compound; space group; theory; spin moment of Fe [μB]; lab value
FeSO4; Pnma; LAK; 3.43; FeSO4 (orthorhombic, Cmcm): ordered moment 4.1 μB (for Fe, 4.2 K)
tetragonal copper iron disulfide; I4̄2d; AM05; 2.68; ordered moment 3.85 μB (for Fe)